Formula & Space group & Case & Functional & Distance between the Al-As neighbours that the load stretches most (at 12.5% tensile strain) [Å] & Distance between the Al-As neighbours that the load stretches most (at 15% tensile strain) [Å] & Distance between the Al-As neighbours that the load stretches most (at 17.5% tensile strain) [Å] & Distance between the Al-As neighbours that the load stretches most (at 20% tensile strain) [Å] & Distance between the Al-As neighbours that the load stretches most (at 22.5% tensile strain) [Å] \\
\hline
AlAs & F-43m & in tension along [221], other stresses relaxed & r²SCAN & 2.649 & 2.701 & 2.760 & 2.838 & 2.937 \\